compound  system  functional  remark  electron barrier with polarization pointing away from the electrode minus that with it pointing toward the electrode [eV]
shorted FeCAP made of (001)-oriented Pca21 Hf₀.₅Zr₀.₅O₂ and W(110) electrodes  8 cation planes thick, ordered alloy, bcc W strained to fit the film, abrupt single-domain model, polarization counted from cubic fluorite, with Nb in place of all the outermost cations and 1/2 O added for each outermost cation at its top interface, at the bottom electrode  PBEsol on r2SCAN+rVV10 geometries  the same calculation in r2SCAN+rVV10 missed its lab check; includes any change in the interface's bonding  -0.32
tetragonal (P4mm) PbTiO₃(001) sandwiched between short-circuited Pt(001) electrodes  16 cation planes thick, ending in TiO2 below and PbO above, fcc Pt strained to fit the film, abrupt single-domain model, at the top electrode  RPBE on r2SCAN+rVV10 geometries  the same calculation in r2SCAN+rVV10 missed its lab check; a band edge is near the Fermi level in r2SCAN+rVV10, so carriers may spill into the film; includes any change in the interface's bonding  0.25
shorted FeCAP made of (001)-oriented Pca21 Hf₀.₅Zr₀.₅O₂ and Mo(110) electrodes  8 cation planes thick, ordered alloy, bcc Mo strained to fit the film, abrupt single-domain model, polarization counted from cubic fluorite, with 1/6 O removed for each outermost cation at its top interface, at the bottom electrode  TASK on r2SCAN+rVV10 geometries  the same calculation in r2SCAN+rVV10 missed its lab check; includes any change in the interface's bonding  0.23